Ru5Zr4Y (space group P4/mmm) was studied in DFT (PBEsol), where its density of electronic states g(E) within roughly 0.2 eV on either side of the Fermi level equals 0.292 states/eV per atom, its Hill shear modulus equals 80.60 GPa, its isotropic Young's modulus in the Voigt–Reuss–Hill (VRH) scheme equals 210.1 GPa, its elastic modulus C11 equals 337.0 GPa, its elastic modulus C12 equals 103.4 GPa and its elastic modulus C13 equals 99.24 GPa.
Experimentally, bulk YPd2Sn (D0_3 (BiF3 type), Fm-3m) has a band gap of 0 eV (a metal, no gap). Within DFT (PBEsol), the (10-10) surface of YPd2Sn (space group P63/mmc) (7.8 Å film) is found to have a theoretical energy band gap of 0.00 eV.
An ultrathin sheet of Hf3Te2 (space group I4/mmm) (3 layers) was studied in DFT-LDA, where its density of electronic states g(E) within roughly 0.2 eV on either side of the Fermi level equals 0.510 states/eV per atom.
Within DFT (PBEsol), the (110) surface of CoNiCuAl (space group F-43m) (6.0 Å film) is found to have a density of electronic states g(E) within roughly 0.2 eV on either side of the Fermi level of 0.998 states/eV per atom, a near-E_F spin polarization of -47.96 % and a largest local magnetic moment (spin contribution) of 1.075 μB.